Simulation summary

formula  symmetry  method  phonon-limited basal-plane resistivity at 300 K [micro-ohm cm]  c-axis electron-phonon resistivity at 300 K [micro-ohm cm]  e-ph coupling constant  electronic MFP λ$_e$ (T = 300 K) [nm]
AgAl  P3m1  GGA-PBEsol  8.773  9.350  0.421  14.88